When the (110) TiW surface (Fd-3m, #227) (top layer TiW, then TiW) is calculated with r²SCAN, the surface energy is 2.46 J/m².